We ran WC on Fe<sub>2</sub>CoCu (space group Pmmm, #47) and found that its density of states within about 0.4 eV of the Fermi level is 1.075 states/eV per atom, its spin polarisation near the Fermi level is -16.81 % and its largest spin moment on one atom is 2.361 μB. When Cr<sub>5</sub>FeSe<sub>3</sub>Te<sub>3</sub> (space group P3m1, #156) ((0001) biaxial strain, ε = -1.5%) is calculated with r2SCAN, the density of states within about 0.4 eV of the Fermi level is 0.607 states/eV per atom, the spin polarisation near the Fermi level is 7.79 % and the largest spin moment on one atom is 3.782 μB. When Co<sub>2</sub>Ni<sub>2</sub>CuPd (space group P3m1, #156) (uniaxial strain ∥ [0001]: -2%) is calculated with PBE, the density of states within about 0.4 eV of the Fermi level is 1.170 states/eV per atom, the spin polarisation near the Fermi level is -67.64 %, the largest spin moment on one atom is 1.828 μB, the energy relative to the unstrained cell is 4.274 meV/atom and the uniaxial stress, positive in tension is -5.510 GPa. When SnReTeO<sub>8</sub> (space group P3m1, #156) is calculated with r2SCAN+rVV10, the density of states within about 0.4 eV of the Fermi level is 0.160 states/eV per atom. We ran MS2 on β-brass (CuZn) (space group Pm-3m, #221) and found that its density of states within about 0.4 eV of the Fermi level is 0.249 states/eV per atom. We ran r2SCAN on FeIn2S4 (space group Fd-3m) (+3.6% uniaxial strain along [001]) and found that its density of states within about 0.4 eV of the Fermi level is 0.251 states/eV per atom, its spin polarisation near the Fermi level is -99.82 % and its largest spin moment on one atom is 3.264 μB. We ran PBEsol on NbSiCSn (space group Cm) and found that its density of states within about 0.4 eV of the Fermi level is 0.456 states/eV per atom. We ran LDA on ordered W<sub>0.25</sub>Mo<sub>0.75</sub>N (space group P3m1, #156) ((0001) biaxial strain, ε = +0.8%) and found that its density of states within about 0.4 eV of the Fermi level is 0.391 states/eV per atom, its energy relative to the unstrained cell is 2.850 meV/atom and its mean in-plane stress, positive in tension is 5.915 GPa. When WTiO<sub>4</sub> (space group Pnc2, #30) is calculated with LDA, the density of states within about 0.4 eV of the Fermi level is 0.638 states/eV per atom. We ran r2SCAN on Ru3PtNi3Ge4 (space group P3m1) (-0.75% biaxial strain in the (0001) plane) and found that its density of states within about 0.4 eV of the Fermi level is 0.666 states/eV per atom. We ran r2SCAN+SOC on NbTaSi2 (space group Pmm2) (at 2.5 GPa) and found that its density of states within about 0.4 eV of the Fermi level is 0.435 states/eV per atom. We ran PBEsol on MgAl<sub>2</sub> (space group Fmmm, #69) and found that its density of states within about 0.4 eV of the Fermi level is 0.401 states/eV per atom.